According to TM, InBSb2 (P-4m2) (+0.8% uniaxial strain along [001]) has a density of states within about 0.2 eV of the Fermi level of 0.136 states/eV per atom, an energy relative to the unstrained cell of 0.402 meV/atom and a uniaxial stress, positive in tension of 0.581 GPa.

According to optB86b-vdW, MoPAs (C2/m) (remark: doubtful: it includes the strain energy of another functional's geometry) has an energy of formation of -0.40 eV/atom.

At the HSE06 level, MgBaAsBr (P4/nmm) (remark: without LO-TO splitting) shows a top optical phonon of 270 cm-1.

At the r2SCAN+rVV10 level, PbSi6C2Ge5 (R3m) shows a computed band gap of 0.00 eV.

According to LDA, NaNCO (R3m) (at 5 GPa) has a hole mass (harmonic mean over directions) of 1.968 m_e.

According to PET-MAD-S 1.6 (machine-learned potential), Al3InPSb3 (R3m) has a lowest optical phonon at the zone centre (negative if imaginary) of 37.89 cm⁻¹.

At the r2SCAN level, ZnCs4P2 (R-3m) (-0.8% biaxial strain in the (0001) plane) shows a strain normal to the (0001) plane of 0.332 %.

According to r2SCAN, LiRhS2 (P-3m1) has a computed smallest direct gap of 1.332 eV.

According to HSE06, Mg2Cd2SSe3 (P3m1) has a computed band gap of 2.28 eV.

At the PBEsol0 level, ZnMg3Se2Te2 (R3m) shows a computed smallest direct gap of 2.841 eV.

According to HSE06, PtSnS4 (Imma) has a computed smallest direct gap of 1.970 eV.

According to BEEF-vdW, Ca2Co4B4ON (Cmmm) has an energy of formation of -0.75 eV/atom.